Simulation summary

At the LDA level, LaGe (Pnma) (in the ZrGe lattice) shows a calculated Eg of 0.0 eV.
At the OFR2 level, RuIr2Si2 (P-3m1) shows a calculated Eg of 0.0 eV.
At the r²SCAN level, CdZn4S4Te (R3m) (remark: without LO-TO splitting) shows a highest-frequency Γ mode without LO–TO splitting of 336 cm^-1.
According to r²SCAN, PbBiVO5 (P-1) has an ε(0) of 24.
According to HSE06, Zr2CrFe3 (R-3m) (remark: not the ground state; doubtful) has an ω_max(Γ) of the simulation cell of 328.1 cm^-1.
According to PBEsol, InBNAs (R3m) (+4.5% shear deformation between [1-100] and [0001]) has a mean density of states in a window of roughly ±0.2 eV centred on EF of 0.043 states/eV per atom, a strain energy of 4.009 meV/atom and a shear stress σs of 1.905 GPa.
According to r²SCAN, LaPdSn (P-62m) (+4.5% uniaxial deformation along [11-20]) has a calculated Eg of 0.0 eV.
At the HSE06+BSE level, BaZrO3 (R-3) shows an exciton binding energy (lowest direct state) of 0.618 eV, an energy of the first bright exciton of 5.405 eV and a n(589 nm) with excitonic effects of 2.082.
At the HISS level, TlAgS (P4/nmm) shows a calculated Eg of 1.4 eV.
At the r²SCAN level, ordered Mg0.5Zn0.5Te (I-42d) (ε_biax = -0.5% in the (110) plane) shows an average volume per atom of 31 A^3/atom.
According to LDA, MnCo2Pb3 (Cmmm) has a mean density of states in a window of roughly ±0.2 eV centred on EF of 1.150 states/eV per atom, an electron spin polarization in an energy window around EF of -12.80 % and a max. atomic spin moment ms of 3.087 μB.
According to HSE06, LaCoNiB2 (I-4m2) has an average volume per atom of 13 A^3/atom.
At the r2SCAN+D3(BJ) level, ZrTiPt2Si2 (P-4m2) shows an effective mass of electrons of 0.54 mₑ.
At the HSE06 level, WCo3Al2 (P4/mmm) shows an average volume per atom of 12 A^3/atom.
At the PBEsol level, PbHg2MgTeS3 (P1) shows a bulk elastic modulus of 29 GPa.
According to vdW-DF2, ordered Sc0.75Al0.25N (C2/m) (ε_biax = -0.75% in the (001) plane) has an average volume per atom of 11 A^3/atom.